First-principles data

With r²SCAN+rVV10, we obtain for TlIn5GaO9F3 (space group P1) a density of 7.46 g/cm³, an energy above competing phases of 22 meV/atom and a cohesive energy of 4.46 eV/atom.
Calculations on Sm2YAu3Sb4 (space group I-42d) with DFT-r2SCAN yield a density of 9.84 g/cm³ and an energy above competing phases of 1 meV/atom.
With DFT-r2SCAN, we obtain for Tl2HfO3 (space group Pnma) a density of 9.85 g/cm³, an energy above competing phases of 46 meV/atom and a cohesive energy of 5.36 eV/atom.
Calculations on Ca2CdAs2 (space group Cmc21) with DFT-r2SCAN yield a density of 4.46 g/cm³, an energy above competing phases of -54 meV/atom and a cohesive energy of 3.32 eV/atom.
Calculations on K2PdSe2 (space group Immm) with DFT-r2SCAN yield a density of 4.20 g/cm³, an energy above competing phases of -54 meV/atom and a cohesive energy of 3.23 eV/atom.
Calculations on SiTe2 (space group P63mc) with r²SCAN+rVV10 yield a density of 5.64 g/cm³, a cohesive energy of 3.24 eV/atom and a states at Fermi level of 0.526 per eV per atom. When SiTe2 (phase not stated) is measured, the density is 4.39 g/cm³.
Calculations on LiSm2Ni2 (space group P4/mbm) with DFT-PBEsol yield a density of 7.12 g/cm³, an energy above competing phases of 58 meV/atom and a states at Fermi level of 0.68 per eV per atom.
With r²SCAN+rVV10, we obtain for LiW4Si9P15 (space group Cmc21) (no spin) a density of 4.47 g/cm³ and a cohesive energy of 4.82 eV/atom.
Calculations on CaPaF6 (space group Fm-3m) with DFT-r2SCAN yield a density of 3.62 g/cm³, an energy above competing phases of 45 meV/atom and a cohesive energy of 5.82 eV/atom.
With DFT-r2SCAN, we obtain for CdMoTeO6 (space group P-421m) a density of 5.62 g/cm³, an energy above competing phases of 0 meV/atom and a cohesive energy of 4.53 eV/atom. Experimentally, it has a density of 5.59 g/cm³ (tetragonal, directly measured density).
Calculations on MnCr2O5 (space group Cmcm) with r²SCAN+rVV10 yield a density of 4.76 g/cm³, an energy above competing phases of 80 meV/atom and a cohesive energy of 5.40 eV/atom.
Calculations on Ba3AlHO4 (space group Pnma) with r²SCAN+rVV10 yield a density of 5.46 g/cm³, an energy above competing phases of -57 meV/atom and a cohesive energy of 5.44 eV/atom.
Calculations on Cs2AgH2I2F3 (space group C2) with r²SCAN+rVV10 yield a density of 4.54 g/cm³, an energy above competing phases of 18 meV/atom and a cohesive energy of 3.24 eV/atom.
With DFT-r2SCAN, we obtain for Hf2N2Te (space group P42/mmc) a density of 8.89 g/cm³ and a cohesive energy of 6.54 eV/atom.
With r²SCAN+rVV10, we obtain for WO2F2 (space group P-1) a density of 6.24 g/cm³ and a cohesive energy of 5.78 eV/atom.
Calculations on HfAlSi (space group Cmcm) with DFT-r2SCAN yield a density of 7.65 g/cm³, an energy above competing phases of 88 meV/atom, a cohesive energy of 5.36 eV/atom and a states at Fermi level of 0.40 per eV per atom.
Calculations on Hf2Zr2WC5 (space group C2/m) with DFT-r2SCAN yield a density of 10.71 g/cm³, an energy above competing phases of 59 meV/atom, a cohesive energy of 7.83 eV/atom and a states at Fermi level of 0.28 per eV per atom.
With rev-vdW-DF2, we obtain for tetragonal YC2 (space group I4/mmm) a density of 4.55 g/cm³ and a states at Fermi level of 0.26 per eV per atom. As measured, it has a density of 4.58 g/cm³ (X-ray density).
With DFT-r2SCAN, we obtain for Ga3F8 (space group Immm) a density of 3.71 g/cm³, an energy above competing phases of 37 meV/atom and a cohesive energy of 4.15 eV/atom.
Calculations on LuBi2ScO8 (space group C2/c) with DFT-r2SCAN yield a density of 8.28 g/cm³, an energy above competing phases of 12 meV/atom and a cohesive energy of 5.13 eV/atom.
Calculations on Zr3C2Bi2 (space group R-3m) with r²SCAN+D4 yield a density of 8.48 g/cm³, an energy above competing phases of -33 meV/atom and a states at Fermi level of 0.22 per eV per atom.
Calculations on NaY2S3 (space group C2/m) with DFT-r2SCAN yield a density of 3.80 g/cm³, an energy above competing phases of 10 meV/atom, a cohesive energy of 5.21 eV/atom and a states at Fermi level of 0.34 per eV per atom.
With DFT-r2SCAN, we obtain for Ca2ZnGe2O7 (space group P-421m) a density of 4.10 g/cm³, an energy above competing phases of 29 meV/atom and a cohesive energy of 5.13 eV/atom.
With DFT-r2SCAN, we obtain for Na2Si5O11 (space group Cmc21) a density of 2.37 g/cm³, an energy above competing phases of 7 meV/atom and a cohesive energy of 6.02 eV/atom.